{"compound": "Σ = 19 (331) rhodium grain boundary with a substitutional fluorine solute on the expanded site", "method": "r2SCAN (our DFT code, on a learned potential's structure, mesh ang: 45)", "E_seg per defect [eV]": -2.44, "boundary energy γ [J m-2]": -1.20}
{"compound": "P_Si in the film at the a-Ti₀.₅₀Si₀.₅₀/Si interface (sample 4, site 1, neighbors: 1 Ti, 3 Si)", "method": "HSE06 + spin-orbit coupling", "bulk-to-site segregation energy [eV]": -0.97, "shift in the Schottky barrier for electrons [eV]": -0.07}
{"compound": "C_Si in the film at the a-Ti₀.₅₀Si₀.₅₀/Si interface (sample 18, site 12, neighbors: 8 Ti, 1 Si)", "method": "r2SCAN (our DFT code, on VASP's structure, k points: 4)", "bulk-to-site segregation energy [eV]": 0.08, "shift in the Schottky barrier for electrons [eV]": 0.057}
{"compound": "B_Si defect coordinated to 1 Ti and 4 Si at site 2 in plane 1 of Si/a-Ti₀.₃₃Si₀.₆₇ junction sample 3", "method": "DFT-r2SCAN", "ΔV on dopant incorporation [Å^3]": -18.5, "energy remaining after the dopant is removed [eV]": 0.0011, "absolute residual volume change after dopant removal [Å^3]": 0.078}
{"compound": "adsorbed oxygen on a single-layer Rh skin on Pt(111) (slab strained by -1.3%)", "method": "HSE06 (our DFT code, free layers: 2, k points: 12, layers: 4)", "O adatom adsorption energy (1/4 ML) [eV]": -2.67, "work function shift at 1/4 ML coverage [eV]": 0.63}
{"compound": "As_Si defect coordinated to 6 Ti and 2 Si at site 3 in plane 1 of Si/a-Ti₀.₅₀Si₀.₅₀ junction sample 11", "method": "HSE06 + spin-orbit coupling", "bulk-to-site segregation energy [eV]": -0.99, "shift in the Schottky barrier for electrons [eV]": -0.016}
{"compound": "As-for-Ge substitution at plane 2, site 3 (1 Ge + 3 Si coordination) in a-Ti₀.₃₃(Si,Ge)0.67-on-Si₀.₅Ge₀.₅ contact sample 3", "method": "HSE06 + spin-orbit coupling", "bulk-to-site segregation energy [eV]": -0.85, "shift in the Schottky barrier for electrons [eV]": -0.620}
{"compound": "Σ3(111) GB in Mo with O segregated to the large-volume substitutional site in a 2-fold supercell", "method": "r2SCAN (VASP, on a learned potential's structure, cutoff ev: 450, mesh ang: 32, semicore: True)", "E_seg per defect [eV]": -2.13, "boundary energy γ [J m-2]": 1.09}